## single Ga atom on freestanding pristine monolayer MoS₂ in the 1H phase
HSE06+rVV10 on r²SCAN+rVV10 geometries results
remark: not checked against measurements
penetration barrier through the sheet from the landing site: 4.73 eV

## gas-phase dissociative electron attachment e⁻ + ZrCl3(OiPr) → ZrCl2(OiPr)⁻ + Cl
r²SCAN-D4//ωB97X-D3(BJ) results
remark: not checked against measurements
minimum energy thermochemically required for the reaction at 0 K: 4.31 eV

## Mo in Im3̄m, cubic, B_Mo center
LAK + defect scattering theory results
residual resistivity increase per at.% of defects, dilute limit: 7.78 μΩ cm per at.%

## isolated Mo adatom on Cu(100) under 3% biaxial tensile strain
RPBE results
remark: the same calculation in r2SCAN+rVV10 missed its lab check on metal adatoms
adsorption energy referenced to the isolated gas-phase atom (negative if bound): -2.229 eV

## amorphous multicomponent oxide with In, Ga and Zn cations in a mole ratio of 1:1:4, O atom (bonded to 1 In and 3 Zn; 3.56 Å from the defect) at interstitial H (charge -1; as a hydroxyl; nearest metals Zn at 2.2 Å, Zn at 2.4 Å, Zn at 2.4 Å, Ga at 2.6 Å and In at 2.9 Å)
LAK on r²SCAN geometries results
remark: such values missed their lab check; a learned potential made the glass; it may ionize in a larger cell; metals trap two of the electrons, and in HSE06 such forms are almost never as stable as charge +1
C_Q(¹⁷O): -2.33 MHz

## W on In's site with added H near the interface of amorphous HfO2 on amorphous In3GaZn2O8, 3.0 Å into the amorphous In3GaZn2O8 from interface 1
hybrid DFT (HSE06) results
remark: one site in one model; the passivant doesn't stay bonded at the defect; not checked against measurements
detachment energy of hydrogen as a free atom, with the charge state staying at +3: 2.56 eV
binding energy Eb referenced to an isolated H atom, positive for a bound state, for the Fermi level at the valence band maximum of amorphous In₃GaZn₂O₈: 4.82 eV
dissociation energy for release of a free H atom, EF at midgap of a-In₃GaZn₂O₈: 3.69 eV
H binding energy with EF at the conduction band edge of a-In₃GaZn₂O₈ (free-atom reference, positive = bound): 2.29 eV

## formation of V(CH₃O)(OH)Cl₃ from VOCl₃ and CH₃OH via gas-phase addition
PBE0-D3(BJ)//ωB97X-D3(BJ) results
remark: not checked against measurements
singlet TS enthalpy relative to isolated reactants (T = 298 K): 106.7 kJ mol⁻¹

## OH-terminated amorphous Al₂O₃ (7.2 OH nm⁻²), reaction C2H3O2* + H2O → AcOH + OH* at a full inhibitor layer of acetic acid (bound by AcOH + OH* → C2H3O2* + H2O; 5.4 per nm²), surface cell area 1.11 nm², p = 10 Pa
transition-state theory on ωB97M-V//r²SCAN+rVV10 results
remark: r2SCAN+rVV10 missed its lab check on layers' densities and losses; a higher saddle may lie on the way; one patch of a glass that a learned potential made; the loss may only thin the layer; the slab has a lower form; the top comes before the co-reactant splits; with estimated vibrations
log10 of the site-normalized net reaction rate in s⁻¹ at 150 °C, with competing channels neglected: -7.8
log10 of the site-normalized net reaction rate in s⁻¹ at 250 °C, with competing channels neglected: -5.2
log10 of the site-normalized net reaction rate in s⁻¹ at 350 °C, with competing channels neglected: -4.0
log10 of the site-normalized net reaction rate in s⁻¹ at 450 °C, with competing channels neglected: -3.3

## vacuum-separated ZrO₂ (111) slab containing 5 cation layers and constructed from the monoclinic structure (space group P21/c), each surface carrying 4 added H₂O per 49 Å²
one-shot HSE06 on r²SCAN+rVV10 orbitals and geometries results
remark: this method missed its lab check; sensitive to the arrangement of H; the k-mesh can miss a band edge
ionisation energy from the bulk band edge (mean of both faces): 7.13 eV

## non-crystalline SiOCN with 11 atom % H (represented by Si₄₀O₄₀N₁₈C₁₀H₁₄), reaction Si-C + H2 → Si-H + H-C of one molecule with one Si-C bond, at one 1.99 Å bond picked for a low transition state, with the attacked Si bonded to 2 O, 1 N and 1 C, and the leaving C to 4 Si at angles of 101°, 109° and 119° to the bond, with the molecule beside it, before it reacts
r²SCAN+rVV10 results
remark: the glass is a bond-switching model
leaving-group distance d(Si–C_lg) at the attacked Si: 1.99 angstrom
d(Si–H) between the attacked atom and the attacking atom from the molecule: 4.61 angstrom
d(H_attacking–H_transferred): 0.75 angstrom
internuclear distance r from the migrating H to the leaving-group C: 6.41 angstrom

## SiC in P6₃mc, hexagonal, 4H, (101̄0)[1̄21̄0] shear, all other stress components relaxed
DFT (r2SCAN) results
lowest vibrational frequency of a small supercell strained 24.5% in shear (rigid translations removed, imaginary shown as negative): 5.48 THz

## amorphous multicomponent oxide with In, Ga and Zn cations in a mole ratio of 2:1:2, O atom (bonded to 1 In and 2 Zn; to 1 In and 3 Zn without the defect; 3.87 Å from the defect) at interstitial H (charge +1; as a hydroxyl; nearest metals Ga at 2.3 Å, Zn at 2.5 Å, In at 2.5 Å, Ga at 2.6 Å and Zn at 2.9 Å)
DFT (r2SCAN) results
remark: not checked against measurements; a learned potential made the glass; without the cell's charged background, about 0.2 eV higher per unit of positive charge; with the core hole its sign may differ
O 1s binding energy shift without final-state effects, relative to the O average in the defect-free film: -0.41 eV
initial-state chemical shift of the O 1s XPS binding energy from the same atom's defect-free value: 0.10 eV